DFT results

amorphous form of InGaZnO4, In atom (bonded to 6 O; 2.91 Å from the defect) at interstitial H (charge +1; as a hydroxyl; nearest metals Zn at 2.2 Å, Ga at 2.4 Å, In at 2.7 Å, Ga at 2.8 Å and In at 2.9 Å)
functional: LAK on r2SCAN geometries
remark: such values missed their lab check, which had only other elements; a learned potential made the glass
C_Q(¹¹⁵In): 150 MHz